First-principles data

Crystal; Symmetry; System; Theory; V/N [Å³/atom]
Fe2CoPt; Immm; -; PET-OMat-S (machine-learned potential); 12.8
Co₃Pd₄Ni₃; Cm; -; EAM (force field); 12.8
InGaPSb; Pmm2; (010) in-plane biaxial strain of -0.8%; DFT (PBEsol); 26.5
ordered SnS₀.₂Se₀.₈; R-3m; -; PET-OMat-S (machine-learned potential); 27.2